r2SCAN run on perovskite gadolinium indate, temperature: 300 (remark: without scattering by spins) finished: lattice thermal conductivity along the most conductive direction at 300 K (BTE, r2SCAN) = 2.04 W/(m·K), Tr(κ_L)/3 of the isotopically pure material at 300 K (BTE, r2SCAN functional) = 1.91 W/(m·K), a-axis lattice thermal conductivity at 300 K (r2SCAN, phonon BTE) = 2.04 W/(m·K), b-axis lattice thermal conductivity at 300 K from the Boltzmann transport equation with r2SCAN = 1.96 W/(m·K), c-axis lattice thermal conductivity at 300 K from the Boltzmann transport equation with r2SCAN = 1.69 W/(m·K)
r2SCAN run on beta-sodium gallate finished: lattice thermal conductivity along the most conductive direction at 300 K (BTE, r2SCAN) = 10.55 W/(m·K)
r²SCAN+D4 run on orthorhombic SiS (silicon monosulfide) in Cmc21 finished: lattice thermal conductivity along the most conductive direction at 300 K (BTE, r2SCAN) = 16.34 W/(m·K), increase in lattice thermal conductivity on isotopic purification at 300 K (dispersion-corrected r2SCAN) = 1.18 %
r2SCAN run on orthorhombic Al2GaP3 in Imm2, temperature: 300 finished: lattice thermal conductivity along the most conductive direction at 300 K (BTE, r2SCAN) = 54.66 W/(m·K), Tr(κ_L)/3 of the isotopically pure material at 300 K (BTE, r2SCAN functional) = 46.78 W/(m·K), fractional four-phonon contribution to the inverse lifetime of heat-carrying phonons at 300 K from Boltzmann transport theory at the r2SCAN level = 5.0 %, mean free path above which phonons carry half of the heat at 300 K (Boltzmann transport, r²SCAN) = 323.5 nm, a-axis lattice thermal conductivity at 300 K (r2SCAN, phonon BTE) = 54.66 W/(m·K), b-axis lattice thermal conductivity at 300 K from the Boltzmann transport equation with r2SCAN = 40.19 W/(m·K)
r²SCAN+rVV10 run on orthorhombic BaBi2CaMg in Cmc21 finished: lattice thermal conductivity along the most conductive direction at 300 K (BTE, r2SCAN) = 2.54 W/(m·K)
r²SCAN+rVV10 run on orthorhombic Ga4InSb5 in Imm2 finished: lattice thermal conductivity along the most conductive direction at 300 K (BTE, r2SCAN) = 17.94 W/(m·K)
r2SCAN run on orthorhombic Hg2Te3Zn in Imm2, temperature: 300, grain: 50 finished: lattice thermal conductivity along the most conductive direction at 300 K (BTE, r2SCAN) = 1.06 W/(m·K), Tr(κ_L)/3 of the isotopically pure material at 300 K (BTE, r2SCAN functional) = 0.93 W/(m·K), fractional four-phonon contribution to the inverse lifetime of heat-carrying phonons at 300 K from Boltzmann transport theory at the r2SCAN level = 31.5 %, mean free path above which phonons carry half of the heat at 300 K (Boltzmann transport, r²SCAN) = 46.1 nm, a-axis lattice thermal conductivity at 300 K (r2SCAN, phonon BTE) = 1.06 W/(m·K), b-axis lattice thermal conductivity at 300 K from the Boltzmann transport equation with r2SCAN = 0.80 W/(m·K)
r²SCAN+rVV10 run on orthorhombic Cd2S3Zn in Cmc21, temperature: 300 finished: lattice thermal conductivity along the most conductive direction at 300 K (BTE, r2SCAN) = 8.46 W/(m·K), Tr(κ_L)/3 of the isotopically pure material at 300 K (BTE, r2SCAN functional) = 8.24 W/(m·K), fractional four-phonon contribution to the inverse lifetime of heat-carrying phonons at 300 K from Boltzmann transport theory at the r2SCAN level = 24.2 %, mean free path above which phonons carry half of the heat at 300 K (Boltzmann transport, r²SCAN) = 151.3 nm, a-axis lattice thermal conductivity at 300 K (r2SCAN, phonon BTE) = 7.50 W/(m·K), b-axis lattice thermal conductivity at 300 K from the Boltzmann transport equation with r2SCAN = 7.95 W/(m·K)
r2SCAN run on tetragonal GeMg2P4Sn in I-4 finished: lattice thermal conductivity along the most conductive direction at 300 K (BTE, r2SCAN) = 19.37 W/(m·K)
r²SCAN+rVV10 run on tetragonal P3RbZn4 in P4/mmm finished: lattice thermal conductivity along the most conductive direction at 300 K (BTE, r2SCAN) = 3.09 W/(m·K)
r2SCAN run on hexagonal GaInO5Zn2 in P63/mmc finished: lattice thermal conductivity along the most conductive direction at 300 K (BTE, r2SCAN) = 27.35 W/(m·K)
r2SCAN run on AgMgGaSe3 in Cm finished: lattice thermal conductivity along the most conductive direction at 300 K (BTE, r2SCAN) = 2.28 W/(m·K)